Computed values

At the HSE06 on r²SCAN geometries level, a Zn atom (bonded to 4 O and 1 H; to 4 O without the defect; 1.81 Å from the defect) at interstitial H (charge -1; as H on metal; nearest metals Ga at 1.8 Å, Zn at 1.8 Å, Zn at 2.8 Å, In at 2.9 Å and Ga at 3.1 Å) in amorphous 1:3:2 indium-gallium-zinc oxide (remark: such values missed their lab check; a learned potential made the glass; usually not the lowest form at this charge) shows a ⁶⁷Zn quadrupolar coupling constant C_Q of -9.4 MHz. According to HSE06, Br on O's site in wurtzite BeO (P63mc) (remark: the host's gap may be too narrow; this method missed its lab check) has a (1+/1-) charge transition level above the VBM of 8.25 eV and a (1+/1-) charge transition level below the CBM of 1.32 eV. At the HSE06 ΔSCF on r²SCAN geometries level, a Zn atom (neighbours O at 1.91, 2.02, 2.16 and 2.16 Å; H at 1.73 Å; nearest metal In at 2.98 Å; 1.73 Å from the defect) at an O vacancy with one H 3.6 Å away (charge -1; as H on metal; the missing O was bonded to 2 In, 1 Ga and 1 Zn; the metals nearest to the vacant site are Zn at 1.8 Å, In at 1.8 Å, Zn at 2.5 Å, In at 2.7 Å and In at 3.5 Å) in amorphous 4:1:1 indium-gallium-zinc oxide (remark: not checked against measurements; a learned potential made the glass; it may ionize in a larger cell; metals trap two of the electrons, and in HSE06 such forms are almost never as stable as charge +1; without the cell's charged background, about 0.2 eV higher per unit of positive charge) shows a Zn 2p core-level shift (CLS) from the mean Zn binding energy in the pristine film of -0.04 eV. At the HSE06 level, the (C_O + Fe_Ga) complex in beta-Ga₂O₃ (C2/m) (most stable geometry for each charge state) (remark: the pair may not be bound; the supercell may bias an open shell's anisotropy; not checked against measurements) shows a change in defect formation energy at -1.5% volumetric strain under hydrostatic deformation, charge state 0 of 118 meV, a change in defect formation energy at +1.5% volumetric strain under hydrostatic deformation, charge state 0 of -116 meV, a strain-induced shift in formation energy under -2% in-plane biaxial strain on (001), charge state q = 0 of 550 meV, a strain-induced shift in formation energy under +2% in-plane biaxial strain on (001), charge state q = 0 of -525 meV, a ΔE_f (q = 0) at -1% strain under uniaxial stress along [100] of 119 meV and a ΔE_f (q = 0) at +1% strain under uniaxial stress along [100] of -114 meV.